ordered Sn0.5Ge0.5S2 (space group No. 65) / r²SCAN / density of states within about 0.2 eV of the Fermi energy 0.099 states/eV per atom
In2GaAlSe6 (space group No. 146) / r²SCAN (remark: doubtful: the k-mesh, or the interpolation on it, may be too coarse) / density of states within about 0.2 eV of the Fermi energy 0.009 states/eV per atom
GeSb2Te4 (space group No. 166), under biaxial strain of +1% in the (0001) plane / GGA-PBEsol (remark: doubtful) / density of states within about 0.2 eV of the Fermi energy 0.353 states/eV per atom
Pb2CGe (space group No. 156) / revTPSS / density of states within about 0.2 eV of the Fermi energy 0.393 states/eV per atom
Ru / r²SCAN / density of states within about 0.2 eV of the Fermi energy 0.758 states/eV per atom / ⟨vF⟩ 7.134 10⁵ m/s
AuCuSn2 (space group No. 164), under uniaxial strain of +3.6% in the [0001] direction, other dimensions fixed / AM05+SOC / density of states within about 0.2 eV of the Fermi energy 0.336 states/eV per atom / ⟨vF⟩ 10.97 10⁵ m/s
PtCoSi2 (space group No. 26) / GGA-PBEsol / density of states within about 0.2 eV of the Fermi energy 0.228 states/eV per atom
Li2CdSnPb2 (space group No. 160) / DFT-LDA / density of states within about 0.2 eV of the Fermi energy 0.335 states/eV per atom
TiVGe2 (space group No. 65), using the TiNbGe2 cell parameters / GGA-PBEsol / density of states within about 0.2 eV of the Fermi energy 0.765 states/eV per atom / ⟨vF⟩ 2.828 10⁵ m/s
YPt2Ga2 (space group I4/mmm), on the lattice of YPt2Si2 / AM05 / density of states within about 0.2 eV of the Fermi energy 0.623 states/eV per atom
SnReSe4 (space group P-6m2) / rev-vdW-DF2 / density of states within about 0.2 eV of the Fermi energy 0.571 states/eV per atom
Mg4AuBi2Sb3 (space group No. 6), uniaxially strained by -1.2% along [100] / DFT-LDA (remark: doubtful) / density of states within about 0.2 eV of the Fermi energy 0.084 states/eV per atom
CaHfAg2Sn4 (space group No. 123), uniaxially strained by -1% along [110] / r²SCAN / density of states within about 0.2 eV of the Fermi energy 0.380 states/eV per atom
ordered W0.5Mo0.5 (space group No. 65), uniaxially strained by -1.6% along [001] / AM05 / density of states within about 0.2 eV of the Fermi energy 0.528 states/eV per atom / ⟨vF⟩ 7.839 10⁵ m/s / energy relative to the unstrained structure 4.547 meV per atom / σ (uniaxial, tension positive) -5.970 GPa
TaNbW5Mo (space group No. 160), under biaxial strain of -1.6% in the (0001) plane / r²SCAN (remark: doubtful) / density of states within about 0.2 eV of the Fermi energy 0.367 states/eV per atom
Zr3CN2 (space group P-3m1), +1% biaxial strain in the (0001) plane / GGA-PBE / density of states within about 0.2 eV of the Fermi energy 0.300 states/eV per atom